| formula | symmetry | method | result |
|---|---|---|---|
| trigonal Li2SrSiO4 | P3121, no. 152 | r2SCAN meta-GGA | per-atom electron population of the occupied Si(3p) states 0.9; occupied Si 3p band centre relative to the VBM -3.23 eV; per-atom electron population of the occupied O(2p) states 5.3; occupied O 2p band centre relative to the VBM -1.66 eV |
| VCo2Ir | P4/mmm | r2SCAN meta-GGA | average vanadium spin moment with its induced spin polarisation included 0.83 μB; average cobalt spin moment with its induced spin polarisation included 1.27 μB |